First-principles data

| formula | symmetry | case | method | result |
|---|---|---|---|---|
| RbBC4N4 | No. 88 | - | r2SCAN+rVV10 | ΔE_f 0.15 eV/atom |
| GdNi2Ga | No. 51 | - | r2SCAN+rVV10 | mean atomic volume 16.0 Å^3/atom |
| chalcopyrite ZnSiAs2 | - | - | G0W0 from r2SCAN (with r2SCAN's spin-orbit coupling added) | calculated direct QP gap minus fundamental QP gap (G_0W_0, SOC included) 0.00 eV |
| MgSiAsP (110) | No. 24 | - | DFT-r2SCAN | E_surf 0.81 J m⁻² |
| β-SiB3 | - | beryllium substitutional on boron | the study of a defect (r2SCAN, against HSE06's band edges) | ΔH_f of the defect at E_F = E_VBM + E_g/2 in its most favorable growth limit 2.52 eV |
| A15 Ta3Sb (221) | - | - | r2SCAN+rVV10 | electron work function 3.97 eV |
| 2H-MoS2 | P63/mmc | - | DFT-HSE06 | calculated minimum direct band gap 2.12 eV; calculated SOC-corrected band gap 1.43 eV |
| Cr3S4-type FeTi2S4 | No. 12 | - | DFT-r2SCAN | max. atomic moment 3.05 μB; net magnetization 0.21 T; absolute spin polarisation at the Fermi level 65 %; E(lowest non-FM order) − E(FM) 9 meV per magnetic atom |
| LiFeSi3O8 | No. 2 | - | r2SCAN+U | rigidity modulus 33 GPa; Young's modulus of elasticity 84 GPa |
| LaY15Pt16P16 | Fmm2 | - | DFT-r2SCAN | bulk modulus B 136 GPa |
| LaMoO3 | Pnma | - | DFT-r2SCAN | calculated minimum direct band gap 1.46 eV |
| SnBr4 | No. 14 | selenium substitutional on bromine | the study of a defect (r2SCAN+rVV10, against HSE06's band edges) | ΔH_f of the defect at E_F = E_VBM + E_g/2 in its most favorable growth limit 1.25 eV |
| Cu2ZnSnS4 | No. 7 | - | r2SCAN+rVV10 | rigidity modulus 32 GPa; Young's modulus of elasticity 84 GPa |
| SrAg2Bi2 | P4/nmm | (103) surface | r2SCAN+rVV10 | electron work function 4.04 eV |
| InI | No. 63 | - | DFT-HSE06 | calculated minimum direct band gap 1.64 eV; calculated SOC-corrected band gap 1.56 eV |
| ilmenite NaSbO3 | R-3 | (0001) surface | DFT-r2SCAN | E_surf 0.35 J m⁻² |